| Crystal | Case | Functional | Remark | Log10 of the rate constant of desorption of the gaseous product in s⁻¹ (250 °C) | Log10 of the reaction probability per collision (250 °C) |
|---|---|---|---|---|---|
| amorphous SiO2 surface with an OH density of 4.1 nm⁻² | reaction O-H* + Ru(EtCp)2 → O-Ru(EtCp)* + EtCpH (Ru(EtCp)2 = bis(ethylcyclopentadienyl)ruthenium) at a full inhibitor layer of trimethoxy(propyl)silane (bound by Si(nPr)(OMe)3 + H* → SiC5H13O2* + CH4O; 2.8 per nm²), less one molecule per cell,, cell footprint 1.45 nm², gas pressure set to 10 Pa | transition-state theory on r2SCAN+rVV10 | not checked against measurements; one patch of a glass that a learned potential made; the slab has a lower form; with estimated vibrations | 5.2 | -23.2 |